Computed values

- H-covered Ge(111) with one adatom bound to each topmost Ge, etch step (*Ge)3GeH + H2O(g) → (*Ge)2GeH(OH) + *GeH (H2O breaking the Ge-Ge back bond), 1.25 nm² surface cell: rev-vdW-DF2//r2SCAN+rVV10 (remark: r2SCAN+rVV10 missed its lab check on barriers) energy barrier from the adsorbed reactants to the transition state 1.92 eV, relative TS energy (separated reactants = 0) 1.81 eV, backward activation energy Ea,b 0.90 eV, ΔE‡_overall (maximum of Ej − Ei with state j after state i) 1.92 eV
- low-density amorphous InGaZnO4 (5.24 g/cm³), O atom (bonded to 3 In and 1 Zn at 1.94 to 2.44 Å), non-defective cell, melt-quench realization 4: r2SCAN with semicore states (remark: such values missed their lab check; a learned potential made the glass; the sign means little, as η is near 1) C_Q(¹⁷O) 2.19 MHz